Computed values

PBE+D3 run on RbNaLi2Cl6 in Pmm2, 3 GPa (remark: doubtful) finished: mean atomic volume = 21.1 Å³/atom
PET-OMAD-S+D3(BJ) (machine-learned potential) run on Mo2Se3Te in P3m1, -2% (0001) biaxial strain finished: mean atomic volume = 19.1 Å³/atom